Relaxed structures from a DFT study of Pd on Al's site in InAl3As4 (P-43m)

They can include metastable forms and reference structures, such as a clean host or a free molecule. Learned potentials proposed many of the starting structures, and made any amorphous part.

A periodic cell (Al17As24In6Pd, charge -1), relaxed in r2SCAN:
48
Lattice="-5.7807 -5.7807 5.7807 -5.7807 5.7807 5.7807 -5.7807 0 -11.5614" pbc="T T T"
As -7.269 -1.438 -10.029
Al -8.659 0.107 -8.653
As -9.992 -1.483 -7.294
As -7.364 1.671 -7.23
Al -8.563 -2.906 -5.859
In -5.814 0.105 -5.835
In -11.529 -5.677 -5.733
In -11.595 -0.121 -5.738
Al -8.78 2.878 -5.702
As -9.981 -4.113 -4.331
As -7.235 -1.495 -4.315
As -10.113 1.426 -4.226
Pd -11.564 -2.893 -2.892
Al -14.432 -0.102 -2.908
Al -8.696 -0.104 -2.874
Al -2.893 -0.014 -2.889
Al -11.564 2.892 -2.891
Al -5.841 2.89 -2.922
As -13.013 1.427 -1.555
As -7.251 -4.256 -1.473
As -4.265 -1.517 -1.489
As -7.329 1.482 -1.527
As -10.073 4.34 -1.534
As -9.98 -1.669 -1.445
In -11.524 -0.117 -0.047
In -5.803 -0.001 -0.011
Al -8.701 2.91 -0.037
Al -8.597 -2.899 0.096
As -10.059 -4.279 1.529
As -13.131 -1.479 1.511
As -10.064 1.487 1.466
As -4.314 1.524 1.478
As -7.3 4.267 1.491
As -7.235 -1.492 1.566
Al -5.728 -2.889 2.921
Al -8.673 0.021 2.891
Al -14.464 0.108 2.873
Al -11.543 2.889 2.877
Al -5.807 2.888 2.906
As -10.11 -1.497 4.214
As -7.289 -4.277 4.255
As -7.282 1.485 4.319
As -4.328 4.281 4.313
Al -8.75 -2.9 5.689
In -11.54 -0.002 5.789
Al -8.644 2.91 5.82
As -7.366 -1.666 7.227
As -10.018 1.484 7.308

A periodic cell (Al17As24In6Pd, charge -1, atomic moments summing to 1.3 μB), relaxed in r2SCAN:
48
Lattice="-5.7807 -5.7807 5.7807 -5.7807 5.7807 5.7807 -5.7807 0 -11.5614" pbc="T T T"
As -7.299 -1.481 -10.032
As -7.384 1.532 -7.3
As -10.072 -1.531 -7.247
In -5.796 0.061 -5.858
Al -8.621 -2.909 -5.779
Al -8.724 2.871 -5.779
In -11.545 -5.719 -5.707
In -11.601 -0.069 -5.711
As -9.962 -4.248 -4.256
As -7.243 -1.478 -4.305
As -10.08 1.485 -4.26
Pd -11.566 -2.94 -2.893
Al -8.643 0 -2.897
Al -2.891 0.008 -2.889
Al -11.564 2.889 -2.89
As -9.984 -1.548 -1.561
As -7.25 -4.282 -1.509
As -4.273 -1.506 -1.509
As -13.048 1.487 -1.52
As -7.274 1.527 -1.519
As -10.044 4.296 -1.53
In -11.521 -0.069 -0.077
Al -8.639 -2.882 -0.016
In -5.797 -0.001 -0.008
Al -8.678 2.903 -0.014
As -10.04 -4.276 1.477
As -13.052 -1.527 1.465
As -7.284 -1.499 1.52
As -10.059 1.49 1.474
As -4.315 1.5 1.512
As -7.289 4.278 1.507
Al -11.548 -2.89 2.858
Al -5.8 -2.889 2.921
Al -14.401 -0.004 2.857
Al -8.673 0.016 2.892
Al -2.943 -0.003 2.924
Al -11.55 2.892 2.866
Al -5.799 2.892 2.915
As -7.304 -4.274 4.306
As -10.061 -1.504 4.259
As -7.287 1.492 4.31
As -4.321 4.299 4.304
Al -8.705 -2.88 5.8
In -11.544 -0.002 5.786
Al -8.668 2.905 5.798
As -7.361 -1.54 7.34
As -10.072 1.528 7.301
Al -8.704 0.001 8.678

A periodic cell (Al17As24In6Pd, charge +1), relaxed in r2SCAN:
48
Lattice="-5.7807 -5.7807 5.7807 -5.7807 5.7807 5.7807 -5.7807 0 -11.5614" pbc="T T T"
As -7.313 -1.473 -10.018
As -7.441 1.594 -7.323
As -10.072 -1.52 -7.249
In -5.736 0.118 -5.907
Al -8.569 -2.848 -5.815
In -11.609 -5.661 -5.662
In -11.595 -0.102 -5.687
Al -8.774 2.933 -5.743
As -7.196 -1.438 -4.353
As -10.099 1.483 -4.265
As -9.906 -4.188 -4.232
As -13.174 -1.587 -4.155
Al -8.609 0.018 -2.97
Pd -11.564 -2.975 -2.891
Al -2.89 -0.002 -2.889
Al -11.565 2.909 -2.889
Al -14.52 0.018 -2.812
As -9.954 -1.595 -1.625
As -7.192 -4.282 -1.514
As -4.263 -1.517 -1.516
As -13.033 1.485 -1.514
As -7.29 1.509 -1.532
As -10.029 4.305 -1.545
In -11.53 -0.101 -0.101
Al -8.594 -2.941 -0.019
In -5.807 -0.021 -0.032
Al -8.671 2.897 -0.021
As -10.04 1.451 1.442
As -10.031 -4.26 1.479
As -13.052 -1.516 1.468
As -7.289 -1.509 1.499
As -4.37 1.498 1.517
As -7.297 4.268 1.515
Al -11.515 2.891 2.831
Al -11.549 -2.899 2.87
Al -5.801 -2.896 2.908
Al -14.352 0.003 2.906
Al -8.673 -0.015 2.891
Al -2.988 0.003 2.877
Al -5.833 2.891 2.95
As -7.317 -4.253 4.304
As -10.057 -1.516 4.276
As -7.305 1.452 4.341
As -4.369 4.339 4.354
Al -8.752 -2.935 5.804
In -11.53 -0.021 5.808
Al -8.674 2.897 5.804
As -10.057 1.513 7.315

A periodic cell (Al17As24In6Pd, charge +1, atomic moments summing to 1.2 μB), relaxed in r2SCAN:
48
Lattice="-5.7807 -5.7807 5.7807 -5.7807 5.7807 5.7807 -5.7807 0 -11.5614" pbc="T T T"
As -7.288 -1.477 -10.038
As -10.035 -1.489 -7.294
As -7.345 1.592 -7.261
Al -8.606 -2.855 -5.833
In -11.567 -0.055 -5.762
In -5.748 0.058 -5.818
Al -8.74 2.927 -5.726
As -10.009 -4.184 -4.292
As -7.246 -1.484 -4.313
As -10.088 1.471 -4.259
Pd -11.567 -2.893 -2.885
Al -14.467 -0.028 -2.856
Al -8.659 -0.027 -2.925
Al -2.892 -0.018 -2.891
Al -11.564 2.899 -2.891
Al -5.806 2.885 -2.896
As -7.241 -4.266 -1.489
As -10.002 -1.594 -1.495
As -4.266 -1.519 -1.502
As -13.041 1.475 -1.52
As -7.31 1.49 -1.517
As -10.055 4.299 -1.525
In -11.556 -0.053 -0.024
In -5.796 -0.018 -0.021
Al -8.678 2.894 -0.017
Al -8.611 -2.932 0.054
As -10.053 -4.271 1.523
As -13.091 -1.484 1.513
As -7.267 -1.502 1.525
As -10.047 1.481 1.475
As -4.322 1.515 1.49
As -7.295 4.265 1.502
Al -5.759 -2.896 2.895
Al -14.437 0.048 2.921
Al -8.672 -0.004 2.89
Al -2.907 0.047 2.86
Al -11.538 2.887 2.868
Al -5.809 2.886 2.913
As -7.293 -4.27 4.258
As -10.076 -1.505 4.252
As -7.298 1.479 4.308
As -4.319 4.293 4.311
Al -8.732 -2.931 5.728
In -5.812 -5.722 5.812
In -11.545 -0.019 5.797
Al -8.666 2.893 5.8
As -7.343 -1.591 7.277
As -10.036 1.489 7.298

A periodic cell (Al17As24In6Pd, charge +3), relaxed in r2SCAN:
48
Lattice="-5.7807 -5.7807 5.7807 -5.7807 5.7807 5.7807 -5.7807 0 -11.5614" pbc="T T T"
In -5.851 0.065 -11.489
As -7.305 -1.501 -10.029
As -10.076 -1.513 -7.257
As -7.37 1.566 -7.328
As -10.107 4.32 -7.222
Al -8.618 -2.825 -5.795
In -5.709 0.063 -5.842
In -11.566 -0.046 -5.732
Al -8.73 2.95 -5.74
As -7.238 -1.458 -4.313
As -10.082 1.494 -4.265
As -9.995 -4.198 -4.189
As -13.142 -1.582 -4.182
Al -8.608 0.042 -2.956
Pd -11.567 -2.892 -2.859
Al -2.89 -0.016 -2.884
Al -11.565 2.904 -2.878
Al -14.509 0.031 -2.801
As -9.971 -1.583 -1.576
As -7.221 -4.272 -1.503
As -4.26 -1.522 -1.509
As -13.052 1.502 -1.486
As -7.283 1.517 -1.506
As -10.036 4.273 -1.512
Al -8.593 -2.957 0.039
In -11.556 -0.042 -0.033
In -5.793 -0.038 -0.034
Al -8.656 2.889 0.01
As -10.042 -4.266 1.513
As -13.051 -1.508 1.498
As -7.278 -1.5 1.515
As -10.027 1.464 1.475
As -4.337 1.513 1.523
As -7.29 4.266 1.527
Al -2.957 -0.024 2.846
Al -11.528 2.885 2.845
Al -11.547 -2.893 2.895
Al -5.789 -2.903 2.902
Al -8.665 -0.015 2.899
Al -14.389 -0.021 2.955
Al -5.815 2.89 2.954
As -7.301 -4.268 4.285
As -10.051 -1.502 4.279
As -7.306 1.463 4.327
Al -8.739 -2.954 5.761
In -11.54 -0.036 5.821
Al -8.679 2.88 5.794
As -10.054 1.507 7.306

A periodic cell (Al17As24In6Pd, charge -3), relaxed in r2SCAN:
48
Lattice="-5.7807 -5.7807 5.7807 -5.7807 5.7807 5.7807 -5.7807 0 -11.5614" pbc="T T T"
As -7.291 -1.475 -10.037
Al -8.681 0.003 -8.577
As -7.304 1.522 -7.307
As -10.078 -1.533 -7.233
In -5.879 0.019 -5.807
Al -8.675 2.812 -5.807
Al -8.689 -2.967 -5.731
As -10.08 1.497 -4.252
As -10.059 -4.259 -4.232
As -13.089 -1.522 -4.242
As -7.31 -1.512 -4.241
Pd -11.569 -2.886 -2.873
Al -5.813 -2.874 -2.866
Al -2.901 0.031 -2.882
Al -11.574 2.88 -2.88
Al -8.697 -0.002 -2.821
As -7.311 -4.273 -1.495
As -10.04 -1.519 -1.515
As -4.292 -1.481 -1.49
As -13.066 1.498 -1.509
As -7.272 1.553 -1.495
As -10.071 4.303 -1.505
Al -8.693 -2.819 -0.004
In -17.261 0.019 0.042
In -11.513 -0.036 -0.047
In -5.797 0.03 0.024
Al -8.694 2.926 0.001
As -10.065 -4.281 1.484
As -13.063 -1.528 1.467
As -10.084 1.547 1.521
As -4.268 1.507 1.515
As -7.289 4.304 1.508
As -7.288 -1.479 1.552
Al -14.462 0.002 2.817
Al -11.559 -2.871 2.855
Al -5.804 -2.874 2.945
Al -8.68 0.06 2.901
Al -5.771 2.905 2.883
As -10.07 -1.482 4.248
As -7.299 -4.282 4.317
As -7.278 1.549 4.281
As -4.272 4.265 4.259
Al -8.664 -2.818 5.806
In -11.563 0.029 5.77
In -5.846 -0.037 5.84
Al -8.669 2.926 5.802
As -10.089 1.55 7.296
Al -8.663 -0.006 8.618

A periodic cell (Al17As24In6Pd, charge -2, atomic moments summing to 0.7 μB), relaxed in r2SCAN:
48
Lattice="-5.7807 -5.7807 5.7807 -5.7807 5.7807 5.7807 -5.7807 0 -11.5614" pbc="T T T"
As -7.28 -1.448 -10.028
Al -8.676 0.063 -8.614
As -10.035 -1.502 -7.26
As -7.345 1.59 -7.254
Al -8.627 -2.936 -5.796
In -5.848 0.067 -5.812
In -11.509 -5.713 -5.737
Al -8.735 2.846 -5.746
As -10.017 -4.19 -4.285
As -7.276 -1.5 -4.276
As -10.102 1.463 -4.231
Pd -11.574 -2.884 -2.88
Al -5.792 -2.877 -2.88
Al -2.902 0.013 -2.88
Al -11.572 2.891 -2.881
Al -5.818 2.905 -2.919
Al -8.699 -0.052 -2.84
As -7.284 -4.257 -1.476
As -10.009 -1.582 -1.464
As -4.282 -1.495 -1.484
As -13.039 1.465 -1.53
As -7.306 1.521 -1.504
As -10.078 4.328 -1.516
In -11.523 -0.069 -0.036
In -5.803 0.019 0.013
Al -8.702 2.926 -0.014
Al -8.646 -2.851 0.057
As -10.065 -4.272 1.514
As -13.105 -1.499 1.495
As -10.076 1.525 1.498
As -4.295 1.526 1.497
As -7.298 4.29 1.505
As -7.263 -1.481 1.568
Al -5.767 -2.876 2.94
Al -8.68 0.046 2.902
Al -14.466 0.063 2.852
Al -5.793 2.902 2.901
As -10.097 -1.485 4.233
As -7.299 -4.274 4.287
As -7.286 1.525 4.306
As -4.303 4.277 4.291
Al -8.713 -2.85 5.746
In -5.833 -0.071 5.831
In -11.556 0.017 5.785
Al -8.66 2.926 5.819
As -7.349 -1.579 7.264
As -10.059 1.521 7.306
Al -8.661 -0.05 8.639

A periodic cell (Al17As24In6Pd, atomic moments summing to 0.6 μB), relaxed in r2SCAN:
48
Lattice="-5.7807 -5.7807 5.7807 -5.7807 5.7807 5.7807 -5.7807 0 -11.5614" pbc="T T T"
As -7.293 -1.45 -10.02
As -10.043 -1.503 -7.274
As -7.431 1.623 -7.246
Al -8.558 -2.868 -5.853
In -5.77 0.112 -5.865
In -11.574 -5.669 -5.704
In -11.593 -0.102 -5.714
Al -8.786 2.918 -5.707
As -9.917 -4.162 -4.313
As -7.219 -1.464 -4.335
As -10.107 1.46 -4.24
Pd -11.566 -3.038 -2.892
Al -14.47 -0.043 -2.859
Al -8.659 -0.044 -2.92
Al -2.892 -0.006 -2.89
Al -11.563 2.906 -2.891
Al -5.797 2.885 -2.909
As -10 -1.629 -1.551
As -7.222 -4.266 -1.496
As -4.265 -1.516 -1.503
As -13.019 1.463 -1.541
As -7.311 1.495 -1.529
As -10.05 4.329 -1.542
In -11.528 -0.097 -0.073
Al -8.612 -2.912 0.019
In -5.804 -0.008 -0.021
Al -8.685 2.906 -0.029
As -10.041 -4.264 1.503
As -13.079 -1.497 1.493
As -7.27 -1.502 1.522
As -10.05 1.472 1.455
As -4.342 1.515 1.499
As -7.297 4.269 1.503
Al -5.77 -2.893 2.908
Al -8.673 0.002 2.891
Al -14.4 0.054 2.885
Al -2.942 0.054 2.896
Al -11.529 2.893 2.852
Al -5.82 2.891 2.93
As -7.305 -4.262 4.278
As -10.074 -1.508 4.257
As -7.295 1.469 4.33
As -4.348 4.312 4.334
Al -8.733 -2.913 5.765
In -11.536 -0.009 5.799
Al -8.659 2.906 5.813
As -7.348 -1.624 7.333
As -10.035 1.497 7.313

A periodic cell (Al17As24In6Pd, atomic moments summing to 1.9 μB), relaxed in r2SCAN:
48
Lattice="-5.7807 -5.7807 5.7807 -5.7807 5.7807 5.7807 -5.7807 0 -11.5614" pbc="T T T"
In -5.79 0.007 -11.547
As -7.313 1.495 -7.279
Al -8.664 -2.884 -5.779
In -11.569 -0.014 -5.769
In -5.769 0.006 -5.799
Al -8.681 2.894 -5.779
As -10.042 -4.277 -4.275
As -7.274 -1.498 -4.282
As -10.066 1.504 -4.276
Pd -11.568 -2.894 -2.884
Al -14.464 0.008 -2.874
Al -8.661 0.01 -2.908
Al -2.891 -0.001 -2.889
Al -11.565 2.892 -2.89
As -7.271 -4.283 -1.502
As -10.029 -1.506 -1.512
As -4.278 -1.505 -1.508
As -13.065 1.508 -1.502
As -7.282 1.51 -1.51
As -10.047 4.273 -1.511
Al -8.658 -2.899 0
In -11.555 -0.011 -0.019
In -5.79 -0.006 -0.006
Al -8.667 2.891 -0.002
As -10.05 -4.278 1.499
As -13.058 -1.507 1.496
As -7.289 -1.501 1.51
As -1.515 -1.504 1.51
As -10.055 1.502 1.496
As -4.295 1.501 1.505
As -7.286 4.279 1.505
Al -11.555 -2.892 2.881
Al -5.792 -2.894 2.897
Al -14.44 -0.002 2.892
Al -8.672 0.007 2.89
Al -2.908 -0.005 2.888
Al -11.56 2.887 2.885
Al -5.789 2.89 2.897
As -7.294 -4.276 4.284
As -10.054 -1.504 4.267
As -4.287 -1.514 4.284
As -7.291 1.503 4.286
As -4.287 4.279 4.283
Al -8.686 -2.898 5.783
In -11.552 -0.007 5.783
Al -8.678 2.893 5.784
As -7.312 -1.503 7.291
As -10.061 1.51 7.29

A periodic cell (Al17As24In6Pd, charge +2, atomic moments summing to 0.6 μB), relaxed in r2SCAN:
48
Lattice="-5.7807 -5.7807 5.7807 -5.7807 5.7807 5.7807 -5.7807 0 -11.5614" pbc="T T T"
As -7.311 -1.489 -10.026
As -10.076 -1.515 -7.259
As -7.402 1.577 -7.331
In -5.719 0.088 -5.878
Al -8.596 -2.834 -5.811
In -11.626 -5.693 -5.691
In -11.582 -0.069 -5.719
Al -8.748 2.944 -5.748
As -7.218 -1.449 -4.339
As -10.09 1.49 -4.276
As -9.953 -4.199 -4.22
As -13.158 -1.58 -4.176
Al -8.61 0.032 -2.973
Pd -11.565 -2.929 -2.884
Al -2.891 -0.012 -2.891
Al -11.565 2.906 -2.89
Al -14.515 0.028 -2.809
As -9.964 -1.584 -1.603
As -7.206 -4.276 -1.515
As -4.264 -1.52 -1.516
As -13.043 1.495 -1.504
As -7.287 1.509 -1.524
As -10.034 4.289 -1.535
In -11.544 -0.066 -0.07
Al -8.595 -2.951 0.005
In -5.8 -0.028 -0.035
Al -8.663 2.893 -0.014
As -10.036 -4.263 1.493
As -13.05 -1.51 1.479
As -7.287 -1.504 1.5
As -10.032 1.459 1.453
As -4.357 1.506 1.516
As -7.295 4.266 1.516
Al -11.521 2.889 2.832
Al -11.548 -2.898 2.88
Al -5.799 -2.898 2.898
Al -14.369 -0.009 2.928
Al -8.672 -0.016 2.891
Al -2.975 -0.01 2.853
Al -5.828 2.891 2.949
As -7.311 -4.26 4.288
As -10.057 -1.509 4.275
As -7.312 1.459 4.33
As -4.346 4.329 4.34
Al -8.748 -2.947 5.778
In -11.538 -0.027 5.81
Al -8.681 2.89 5.797
As -10.058 1.509 7.307

A periodic cell (Al35As48In12Pd, charge -1, atomic moments summing to 1.3 μB), relaxed in r2SCAN with forces of up to 0.11 eV/Å left:
96
Lattice="5.7807 11.5614 5.7807 5.7807 5.7807 -11.5614 -5.7807 11.5614 -5.7807" pbc="T T T"
In 0.037 17.418 -17.273
Al 2.887 11.558 -14.442
Al 0 14.47 -14.448
As 1.499 15.86 -13.063
As 4.275 13.05 -13.048
In -0.001 11.581 -11.569
Al 2.883 14.458 -11.571
In -0.047 17.419 -11.629
Al 2.927 20.242 -11.56
In 5.782 23.14 -11.555
In 5.739 11.502 -11.491
As 1.493 13.094 -10.059
As 4.29 15.831 -10.069
As -1.507 15.863 -10.075
As 1.51 18.849 -10.078
As 4.186 10.014 -10.033
As 4.297 21.623 -10.047
As 7.293 24.641 -10.045
Pd 5.787 8.691 -8.691
Al -2.884 11.559 -8.666
Al 2.859 11.551 -8.698
Al 5.786 14.433 -8.676
Al -0.008 14.474 -8.692
Al 2.888 17.334 -8.696
Al 8.687 17.333 -8.652
Al 5.783 20.236 -8.672
Al 2.893 23.122 -8.679
As 4.207 7.331 -7.35
As 7.372 10.001 -7.31
As 1.482 10.061 -7.285
As 4.273 13.043 -7.308
As -1.501 13.082 -7.306
As 1.512 15.836 -7.297
As 7.281 15.831 -7.282
As 4.262 18.849 -7.308
As 10.05 18.855 -7.266
As 1.5 21.62 -7.293
As 7.265 21.62 -7.296
As 4.261 24.646 -7.293
In 5.823 11.498 -5.859
Al 2.881 2.896 -5.773
In -0.005 5.781 -5.777
Al -2.887 8.676 -5.775
Al 2.87 8.656 -5.796
In -0.012 11.569 -5.783
Al -2.869 14.44 -5.763
Al 2.897 14.429 -5.799
Al 8.679 14.458 -5.77
In 5.766 17.343 -5.791
In 0.018 17.354 -5.789
Al 2.893 20.235 -5.789
Al 8.636 20.247 -5.776
As 1.508 7.271 -4.26
As -1.48 10.034 -4.271
As 4.284 10.05 -4.311
As 7.279 13.049 -4.295
As 1.515 13.061 -4.276
As -1.471 15.845 -4.283
As 4.27 15.822 -4.289
As 10.06 15.86 -4.275
As 7.261 18.839 -4.28
As 1.519 18.858 -4.269
As 4.278 21.625 -4.289
As -4.19 13.092 -4.219
Al 0 2.889 -2.869
Al 2.881 5.762 -2.877
Al 0.004 8.641 -2.877
Al 5.783 8.668 -2.913
Al -2.857 11.55 -2.895
Al 2.895 11.532 -2.907
Al 0.015 14.449 -2.89
Al 5.773 14.428 -2.904
Al -2.859 17.323 -2.868
Al 2.893 17.329 -2.893
Al 8.643 17.337 -2.881
Al 5.772 20.231 -2.892
Al 0.022 20.251 -2.876
As 1.499 4.269 -1.472
As 4.277 7.288 -1.519
As 1.515 10.034 -1.502
As -1.481 13.063 -1.504
As 4.256 13.058 -1.52
As 1.507 15.841 -1.493
As 7.258 15.816 -1.507
As 4.263 18.846 -1.51
As -1.492 18.874 -1.508
As 1.505 21.646 -1.48
Al 2.893 8.649 0.01
In 0.024 11.562 0
In 5.778 11.567 -0.004
Al 2.894 14.447 0.007
As 1.516 7.258 1.517
As 4.284 10.052 1.507
As 1.522 13.063 1.524
As 7.283 13.065 1.516
As 4.275 15.834 1.513

A periodic cell (Al35As48In12Pd, charge +1), relaxed in r2SCAN:
96
Lattice="5.7807 11.5614 5.7807 5.7807 5.7807 -11.5614 -5.7807 11.5614 -5.7807" pbc="T T T"
As 1.596 18.912 -15.739
Al 2.891 11.563 -14.437
Al -0.006 14.479 -14.444
As 1.505 15.857 -13.056
As 4.285 13.031 -13.017
In -0.026 11.597 -11.567
Al 2.892 14.464 -11.554
In -0.012 17.443 -11.64
In 5.775 5.887 -11.476
In 5.784 11.504 -11.479
Al 2.975 20.207 -11.532
As 1.479 13.101 -10.059
As 4.291 15.842 -10.061
As -1.515 15.896 -10.103
As 1.513 18.859 -10.069
As 4.15 9.989 -10.015
As 7.302 13.05 -10.031
As 4.301 21.642 -10.042
As 7.295 24.654 -10.027
Pd 5.784 8.739 -8.695
Al -2.906 11.589 -8.662
Al 2.818 11.579 -8.664
Al 5.785 14.45 -8.673
Al -0.012 14.511 -8.692
Al 2.891 17.339 -8.687
Al 8.682 17.341 -8.655
Al 5.78 20.239 -8.671
Al 2.882 23.124 -8.68
As 4.208 7.371 -7.384
As 7.404 9.962 -7.316
As 1.447 10.079 -7.285
As -1.515 13.102 -7.294
As 4.271 13.052 -7.314
As 1.515 15.844 -7.29
As 7.279 15.844 -7.286
As 4.249 18.869 -7.307
As 10.043 18.876 -7.267
As 1.494 21.635 -7.289
As 7.25 21.646 -7.295
As 4.251 24.657 -7.303
In 5.788 11.493 -5.873
Al -2.899 8.694 -5.757
Al 2.847 8.725 -5.793
In -0.023 11.6 -5.766
Al 2.895 14.442 -5.792
Al -2.847 14.509 -5.769
Al 8.665 14.459 -5.787
In 5.736 17.341 -5.813
In 0.041 17.388 -5.791
Al 8.584 20.228 -5.801
Al 2.882 20.256 -5.783
As 1.503 7.28 -4.292
As -1.483 10.05 -4.26
As 4.285 10.056 -4.302
As 7.277 13.033 -4.325
As 1.521 13.07 -4.274
As 4.26 15.838 -4.286
As -1.439 15.862 -4.284
As 10.049 15.859 -4.279
As 1.517 18.887 -4.251
As 7.22 18.852 -4.294
As 4.254 21.652 -4.278
Al -0.006 2.904 -2.877
Al 2.892 5.801 -2.89
Al 0.016 8.655 -2.864
Al 5.79 8.68 -2.902
Al 2.904 11.556 -2.899
Al 5.765 14.433 -2.928
Al 0.036 14.461 -2.882
Al -2.827 17.338 -2.902
Al 2.885 17.347 -2.887
Al 8.612 17.349 -2.942
Al 5.739 20.248 -2.897
Al 0.007 20.272 -2.863
Al -2.829 11.555 -2.838
As 1.505 4.286 -1.488
As 4.283 7.301 -1.514
As 1.533 10.044 -1.503
As -1.441 13.062 -1.487
As 4.269 13.076 -1.513
As 7.257 15.84 -1.527
As 1.516 15.852 -1.489
As -1.491 18.866 -1.492
As 4.248 18.87 -1.503
As 1.495 21.683 -1.446
Al 2.904 8.662 0.011
In 0.053 11.553 0.019
In 5.777 11.581 0.001
Al 2.898 14.458 0.009
Al 8.655 14.475 -0.013
In 0.02 17.368 0.015
In 5.755 17.352 -0.013
As 4.283 10.065 1.511
As 1.528 13.078 1.529
As 7.279 13.095 1.51
As 4.276 15.848 1.513

A periodic cell (Al35As48In12Pd, charge -3), relaxed in r2SCAN:
96
Lattice="5.7807 11.5614 5.7807 5.7807 5.7807 -11.5614 -5.7807 11.5614 -5.7807" pbc="T T T"
Al 0.003 14.465 -14.449
Al 2.886 23.09 -14.386
As 4.258 13.079 -13.076
As 1.492 15.868 -13.073
As 4.255 18.844 -13.077
In 0.023 11.569 -11.573
Al 2.869 14.462 -11.586
In -0.088 17.395 -11.621
Al 2.868 20.284 -11.589
In 5.762 23.133 -11.558
Al 2.919 8.722 -11.526
In 5.696 11.512 -11.513
Al -2.896 14.447 -11.538
As 1.509 13.086 -10.061
As 4.282 15.822 -10.065
As 1.505 18.838 -10.083
As 4.265 10.012 -10.013
As 7.289 13.031 -10.049
As -1.506 15.827 -10.041
As 7.291 18.832 -10.039
As 4.284 21.608 -10.047
Al 0.025 8.659 -8.671
Pd 5.79 8.653 -8.672
Al -2.864 11.535 -8.672
Al 2.905 11.522 -8.733
Al 0 14.44 -8.694
Al 5.785 14.421 -8.671
Al 2.879 17.331 -8.694
Al 0 20.217 -8.696
Al 5.785 20.244 -8.67
Al 2.897 23.124 -8.676
Al 8.666 23.12 -8.665
Al 2.898 5.778 -8.598
Al 8.691 17.33 -8.648
As 4.232 7.321 -7.329
As 1.522 10.041 -7.284
As 7.307 10.017 -7.323
As 4.276 13.034 -7.296
As -1.478 13.059 -7.319
As 1.51 15.821 -7.293
As 7.287 15.822 -7.277
As 4.277 18.833 -7.304
As 10.055 18.84 -7.261
As 1.504 21.612 -7.291
As 7.285 21.602 -7.296
As 4.268 24.636 -7.282
In 0.014 5.78 -5.758
Al 2.897 8.591 -5.793
In 0 11.538 -5.8
In 5.863 11.512 -5.829
Al -2.891 14.372 -5.761
Al 2.903 14.419 -5.795
Al 8.696 14.463 -5.751
In -0.009 17.318 -5.782
In 5.799 17.349 -5.768
Al 2.899 20.217 -5.793
In -5.699 11.608 -5.728
As -1.477 10.021 -4.281
As 4.285 10.043 -4.309
As 1.507 13.053 -4.273
As 7.287 13.081 -4.258
As -1.511 15.828 -4.277
As 4.279 15.819 -4.283
As 10.07 15.866 -4.266
As 1.514 18.832 -4.286
As 7.308 18.836 -4.267
As 4.297 21.603 -4.3
As 1.506 7.266 -4.223
As -4.233 13.091 -4.243
Al -2.899 11.561 -2.96
Al 0.002 2.876 -2.86
Al 2.87 5.732 -2.864
Al -0.009 8.64 -2.883
Al 2.892 11.517 -2.909
Al -0.014 14.438 -2.892
Al 5.774 14.43 -2.876
Al 2.892 17.32 -2.893
Al 0.03 20.231 -2.888
As 1.494 4.254 -1.458
As 4.27 7.277 -1.513
As 1.497 10.038 -1.499
As 4.246 13.048 -1.514
As 1.495 15.831 -1.494
As 7.253 15.801 -1.486
As 4.282 18.827 -1.516
As -1.492 18.882 -1.514
As 1.52 21.607 -1.519
Al 2.877 8.642 0.012
In -0.012 11.572 -0.013
In 5.778 11.559 -0.003
Al 2.885 14.44 0.011
Al 2.904 20.224 -0.01
As 4.282 10.04 1.503
As 7.286 13.043 1.521
As 4.275 15.825 1.514
As 1.509 18.849 1.5

A periodic cell (Al35As48In12Pd, charge -2, atomic moments summing to 0.6 μB), relaxed in r2SCAN:
96
Lattice="5.7807 11.5614 5.7807 5.7807 5.7807 -11.5614 -5.7807 11.5614 -5.7807" pbc="T T T"
Al 0.004 14.476 -14.448
Al 2.883 23.053 -14.404
As 4.256 13.069 -13.064
As 1.493 15.877 -13.068
As 4.276 18.84 -13.062
In 0.012 11.569 -11.571
Al 2.872 14.461 -11.579
In -0.068 17.413 -11.609
In 5.773 23.131 -11.552
In 5.709 11.493 -11.523
Al -2.893 14.45 -11.546
Al 2.912 20.244 -11.536
As 4.236 9.966 -10.069
As 1.523 13.066 -10.06
As -1.498 15.835 -10.056
As 4.286 15.813 -10.058
As 1.513 18.828 -10.055
As 7.284 13.006 -10.045
As 7.294 18.827 -10.041
As 4.299 21.613 -10.032
Al 0.012 8.657 -8.671
Pd 5.794 8.654 -8.672
Al 2.904 11.488 -8.725
Al 0.012 14.441 -8.702
Al 5.784 14.403 -8.67
Al 2.887 17.314 -8.678
Al 0.003 20.215 -8.68
Al 5.782 20.224 -8.67
Al 2.9 23.12 -8.667
Al 8.665 23.119 -8.668
Al 2.904 5.814 -8.614
As 4.211 7.363 -7.274
As 1.503 10.04 -7.276
As 7.341 9.958 -7.276
As 4.276 13.009 -7.301
As -1.475 13.055 -7.336
As 1.516 15.807 -7.284
As 7.282 15.811 -7.281
As 4.273 18.827 -7.296
As 10.045 18.836 -7.284
As 1.506 21.611 -7.286
As 7.265 21.609 -7.31
As 4.272 24.642 -7.286
In 0.007 5.777 -5.769
Al -2.884 8.669 -5.784
In -0.007 11.55 -5.793
In 5.844 11.483 -5.828
Al -2.853 14.412 -5.808
Al 2.905 14.401 -5.79
Al 8.692 14.459 -5.754
In 0.01 17.327 -5.781
In 5.787 17.33 -5.773
Al 2.898 20.216 -5.787
Al 8.654 20.254 -5.793
Al 2.858 8.624 -5.748
In -5.722 11.637 -5.728
As -1.499 10.045 -4.275
As 4.282 10.043 -4.284
As 1.51 13.043 -4.266
As -4.201 13.142 -4.284
As 7.288 13.058 -4.273
As -1.488 15.824 -4.284
As 4.277 15.808 -4.281
As 10.068 15.876 -4.266
As 1.517 18.838 -4.271
As 7.288 18.836 -4.278
As 4.29 21.603 -4.295
As 1.481 7.267 -4.218
Al -0.001 2.875 -2.876
Al 2.876 5.743 -2.877
Al -0.025 8.652 -2.873
Al 2.894 11.521 -2.889
Al -2.903 11.592 -2.935
Al 0 14.436 -2.887
Al 5.785 14.43 -2.883
Al 2.893 17.315 -2.89
Al 0.014 20.224 -2.875
Al 2.904 23.097 -2.895
As 1.497 4.259 -1.484
As 4.274 7.267 -1.512
As 1.502 10.026 -1.49
As 4.259 13.053 -1.508
As 1.5 15.83 -1.491
As 7.275 15.821 -1.499
As 4.273 18.832 -1.513
As -1.51 18.852 -1.509
As 1.503 21.621 -1.499
Al 2.879 8.621 0.015
In 5.775 11.55 0.002
In -0.001 11.554 -0.002
Al 2.888 14.438 0.012
As 4.278 10.026 1.502
As 7.286 13.047 1.513
As 4.273 15.828 1.51
As 1.509 18.856 1.509
Al 2.903 11.533 2.903
